DFT results

Q: What does HSE06 give for Ni2BrCl3 (space group P-1) (P-1 ordering, 50% unlike pairs) (remark: doubtful: it includes the strain energy of another functional's geometry)?
A: The energy per atom referenced to the P1-ordered phase with 50% unlike pairs is -1.605 meV atom⁻¹.

Task: estimate the r²SCAN result for InGa3Al2As2Sb4 (space group P1) (P1 order with 36% unlike pairs).
Answer: energy per atom referenced to the P1-ordered phase with 50% unlike pairs 7.228 meV atom⁻¹